First-principles data

According to GGA-PBEsol, the Sr-Mg-Pd-Hg compound SrMgPd2Hg (I-4m2, tetragonal) has a ΔH_f of -0.53 eV per atom.
At the GGA-PBEsol level, Co2NiGeSi2 (P4/mmm, tetragonal) shows a ΔH_f of -0.36 eV per atom.
At the LDA level, Cd3Zn2S5 (I-4m2) shows a ΔH_f of -0.83 eV per atom.
At the LDA level, LiYbMn2P2 (lithium ytterbium manganese phosphide) (P-3m1, trigonal) (remark: not the ground state; doubtful: differences from other cells or methods may come from unequal k-meshes, smearings or other settings) shows a ΔH_f of -0.86 eV per atom.
According to LAK, Ga3Se2 (gallium selenide) (R-3m, rhombohedral) (remark: doubtful: it includes the strain energy of another functional's geometry) has a ΔH_f of -0.24 eV per atom.
According to rev-vdW-DF2, ZrTi5AlAs2 (zirconium titanium aluminum arsenide) (Amm2, orthorhombic) (remark: doubtful: it includes the strain energy of another functional's geometry) has a ΔH_f of -0.59 eV per atom.
At the HSE level, RbTlAu2I4 (rubidium thallium gold iodide) (I222, orthorhombic) shows a ΔH_f of -0.74 eV per atom.
At the HSE level, Ni2VTaO6 (nickel vanadium tantalum oxide) (R3, rhombohedral) shows a ΔH_f of -2.32 eV per atom.
At the PET-MAD-S 1.6 (machine-learned potential) level, BaLaAlS4 (barium lanthanum aluminum sulfide) (P21/m, monoclinic) shows a ΔH_f of -2.15 eV per atom.
At the BLYP level, TiNbMo3Al3 (Pmm2) (remark: doubtful: it includes the strain energy of another functional's geometry) shows a ΔH_f of -0.20 eV per atom.
According to N12, C12H12Cl4AuN2 (P-1, triclinic) (remark: doubtful: it includes the strain energy of another functional's geometry) has a ΔH_f of -0.18 eV per atom.
According to PET-OMAD-S (machine-learned potential), Ga5InP4Sb2 (P3m1, trigonal) has a ΔH_f of -0.22 eV per atom.
According to r²SCAN, AlSiTaO6 (P42nm, tetragonal) has a ΔH_f of -3.08 eV per atom.
At the r²SCAN level, the Rh-Ga compound Rh3Ga (Fm-3m, cubic) shows a ΔH_f of -0.20 eV per atom.
According to r²SCAN-L, IrCoGe2Si2 (R-3m, rhombohedral) (remark: doubtful: it includes the strain energy of another functional's geometry) has a ΔH_f of -0.17 eV per atom.
According to GGA-PBEsol, the Zr-Mn-Al compound ZrMn2Al5 (I4/mmm, tetragonal) has a ΔH_f of -0.39 eV per atom.
At the MACE-MPA-0 (machine-learned potential) level, Cd4PbS3Te2 (Cm, monoclinic) shows a ΔH_f of -0.47 eV per atom.
At the LDA level, the Mg-Pd-Al compound Mg2PdAl (P63/mmc, hexagonal) (remark: doubtful: it includes the strain energy of another functional's geometry) shows a ΔH_f of -0.52 eV per atom.
According to LDA, the Y-Cd-Al compound YCdAl4 (F-43m, cubic) (remark: doubtful: it includes the strain energy of another functional's geometry) has a ΔH_f of -0.16 eV per atom.
According to RPA@r²SCAN, the W-Ru-Cu compound WRuCu (I4mm, tetragonal) has a ΔH_f of 0.20 eV per atom.
According to LDA, Na2BeGeAs2 (P3m1, trigonal) has a ΔH_f of -0.32 eV per atom.
According to LDA, PtSSe (P63mc, hexagonal) has a ΔH_f of -0.45 eV per atom.
At the SevenNet-0 (machine-learned potential) level, Hf3Ge2SiN8 (R3m) shows a ΔH_f of -0.94 eV per atom.
At the PET-OMAD-S (machine-learned potential) level, Hf5Bi4 (I4/m) shows a ΔH_f of -0.23 eV per atom.